First-principles data

[r2SCAN+rVV10+SOC] trigonal C3Nb3TaV2 in P3m1, neutral Va_Nb (site 2 of 3), 36 atoms per supercell: average DOS within approximately ±0.4 eV of the Fermi level = 0.482 states/eV per atom
[r2SCAN meta-GGA] tetragonal ordered W0.75Mo0.25 in P4/mmm, neutral C_i, 32-atom cell, chemical potentials of the pure elements: formation energy = 1.97 eV
[HISS] tetragonal Ge2Ni2Sr (101) surface in I4/mmm, 7.6 Å thin film: E_vac − E_F = 4.24 eV
[GGA-PBEsol] orthorhombic AlGa4La in Cmcm: bulk modulus K = 69 GPa
[N12-SX] monoclinic AgCaLaSe3 (001) surface in P2_1/m, 17.9 Å thin film: E_vac − E_CBM = 3.58 eV
[GGA-PBEsol] L12 GeNi3 (311) surface in Pm-3m, 6.4 Å thin film: calculated electronic band gap = 0.00 eV
[rev-vdW-DF2] rhombohedral SeSi3Te3Y8 in R-3m: average DOS within approximately ±0.4 eV of the Fermi level = 0.399 states/eV per atom
[r2SCAN meta-GGA] triclinic O10SrV4 in P-1: length of lattice vector a = 6.114 Å, lattice constant b = 7.329 Å, unit-cell parameter c = 8.968 Å
[TPSS] monoclinic GaInS3 in Cc (remark: doubtful: the cell and its end members may not have kept one structure): mixing enthalpy with respect to Cc Ga2S3 and Cc In2S3 = 14.04 meV per atom
[GGA-PBEsol] MgS3Y2, thin film exposing the (100) face, slab thickness ca. 8 Å, Miller indices {110} referred to the underlying cubic lattice: average DOS within approximately ±0.2 eV of the Fermi level = 0.401 states/eV per atom
[HSE06 hybrid DFT] In8P5Sb3 in Cm, neutral Sb-on-P antisite (site 1 of 5), 32-atom cell: calculated energy gap between occupied and unoccupied states = 0.051 eV
[OFR2] Hf3Pt2NiAl3 in P-62m: formation enthalpy = -0.93 eV per atom